Formula & Case & Method & Remark & Molecular adsorption energy (negative if bound) [eV] \\
\hline
Cu(111) (clean surface) & RuO4 adsorbed on a full inhibitor layer of pyrrole (bound by pyrrole → C4H4N* + ½ H2; 4.0 per nm²), less one molecule per cell,, A = 1.48 nm² per cell & r2SCAN+rVV10 & not checked against measurements & -3.55 \\
Mo(110) (clean surface) & MoO2Cl2 adsorbed on a full inhibitor layer of methanethiol (bound by MeSH → CH3S* + ½ H2; 7.8 per nm²), A = 1.54 nm² per cell & optB88-vdW//r2SCAN+rVV10 & not checked against measurements; the adsorbed precursor is ionized, so this holds only at about one per cell & -1.15 \\
amorphous Si3N4 with 4.3 NH2 and 4.3 NH per 100 Å² of surface & HfCl4 adsorbed on a full inhibitor layer of 2,2,6,6-tetramethyl-3,5-heptanedione (enol) (bound by Hthd + NH2* → C11H19O2* + NH3; 1.7 per nm²), A = 1.16 nm² per cell & rev-vdW-DF2//r2SCAN+rVV10 & not checked against measurements; one patch of a glass that a learned potential made; the slab has a lower form & -0.37 \\
a-TiO2 with a surface OH coverage of 4.1 per nm² & tricarbonyl(trimethylenemethane)ruthenium adsorbed on a full inhibitor layer of bis(dimethylamino)dimethylsilane (bound by SiMe2(NMe2)2 + H* → SiC4H12N* + C2H7N; 2.0 per nm²), less one molecule per cell,, A = 1.46 nm² per cell & rev-vdW-DF2//r2SCAN+rVV10 & not checked against measurements; one patch of a glass that a learned potential made & -0.61 \\
amorphous SiO2 with 4.1 OH per nm² & HfCl4 adsorbed on a full inhibitor layer of butylphosphonic acid (bound by BuPO3H2 + OH* → PC4H10O3* + H2O; 3.4 per nm²), 1.45 nm² cell & optB88-vdW//r2SCAN+rVV10 & not checked against measurements; includes a rearrangement of the surface; one patch of a glass that a learned potential made; the slab has a lower form & -1.96 \\
amorphous Al2O3 with 7.2 OH per nm² & MoO2Cl2 adsorbed on a full inhibitor layer of butyltrihydroxysilane (bound by Si(nBu)(OH)3 + OH* → SiC4H11O3* + H2O; 3.6 per nm²), less one molecule per cell,, 1.11 nm² cell & ωB97M-V//r2SCAN+rVV10 & not checked against measurements; one patch of a glass that a learned potential made; the reference layer relaxed to a lower form; the slab has a lower form & -0.94 \\
a-HfO2 with a surface OH coverage of 6.7 per nm² & methanethiol adsorbed, A = 1.19 nm² per cell & rev-vdW-DF2//r2SCAN+rVV10 & not checked against measurements; one patch of a glass that a learned potential made & -0.75 \\
bare W(110) & MoCl5 adsorbed on a full inhibitor layer of butanoic acid (bound by nPrCOOH → C4H7O* + O* + ½ H2; 4.0 per nm²), 1.48 nm² cell & optB88-vdW//r2SCAN+rVV10 & not checked against measurements & -1.37 \\